According to r2SCAN+rVV10, Tc(NH₃)₂O(OH)₂ (#5) has a net spin moment of 0.00 μ_B/atom.

At the PBEsol level, Sr₃Ti₂VN₆ (#59) shows a density of 4.91 g/cm³, an energy above the lowest-energy combination of other phases of 62 meV per atom and a DOS at E_F of 0.21 per eV per atom.

At the DD-r2SCANH with spin-orbit coupling level, Na₁₅CaIn₄O₉F₁₁ (#6) shows a calculated VBM–CBM gap of 3.54 eV.

According to r2SCAN+rVV10, NiGaTe2 (I-42d) has a formation energy of -0.22 eV atom⁻¹.

According to PBEsol+DMFT at 600 K, paramagnetic, RuOs₂O₆ (#58) has a mass renormalisation factor within DMFT of 1.10, a coefficient of the T-linear electronic heat capacity per formula unit in DMFT of 22.3 mJ/(mol K²), a maximum root-mean-square z component of the instantaneous local moment in DMFT of 1.41 μ_B, a largest screened local moment along one axis from paramagnetic DMFT of 0.20 μ_B and a charge gap of the paramagnetic DMFT solution of 0.0 eV.

At the HSE06 level, Mg₂MnWN₄ (#31) shows a maximum local magnetic moment of 4.03 μ_B, a magnetic polarization J of 0.00 T and a magnetic energy difference ΔE = E_other − E_FM (lowest-energy other order) of -33 meV per magnetic atom.

At the r²SCAN level, Ti2NbV (Imm2) shows a density of 5.89 g/cm³, an energy above the lowest-energy combination of other phases of 52 meV per atom, a cohesive energy of 5.09 eV atom⁻¹ and a DOS at E_F of 1.17 per eV per atom.

At the r2SCAN+rVV10 level, RuSF2 (P3121) shows a formation energy of -1.33 eV atom⁻¹.